## HgGeSe (P21/m), (10-1) surface
r2SCAN+rVV10 results
vacuum work function: 4.38 eV

## Rb2TiTe3O12 (R-3m)
r2SCAN meta-GGA results
ρ_calc: 5.07 g/cm^3
energy relative to the most stable decomposition products: -99 meV per atom
E_coh: 4.32 eV per atom

## Hf₂Zr₂O (P4/mmm, tetragonal), Ni interstitial
r2SCAN meta-GGA results
remark: sensitive to the k-mesh
binding energy of an extra nickel atom to the host lattice: -1.14 eV

## low-pressure Mg₃BN₃
DD-r2SCANH results
minimum direct energy gap less the fundamental gap with the dielectric-dependent hybrid DD-r²SCANH: 0.00 eV